DFT results

Ge(TeO3)2 in P21/c
functional: r2SCAN
position of the hole polaron level relative to the valence band edge: 1.79 eV
EST (hole): 0.498 eV

tetragonal K4UO5 in I4/m
functional: HSE06
net spin moment: 0.00 μB/atom

Fe2Al in C2/m
functional: r2SCAN
shear modulus μ: 44 GPa
Young's modulus E: 121 GPa

monoclinic Pb2CdO2Cl2 in C2/m
functional: r2SCAN+rVV10
net spin moment: 0.00 μB/atom